{"compound": "low-density a-InGaZnO4 (ρ = 4.75 g/cm³)", "system": "Zn atom (bonded to 4 O at 1.89 to 2.09 Å), non-defective cell, melt-quench realization 8", "method": "r²SCAN with semicore states", "remark": "such values missed their lab check; a learned potential made the glass", "C_Q (e²qQ/h) of ⁶⁷Zn [MHz]": 26.7}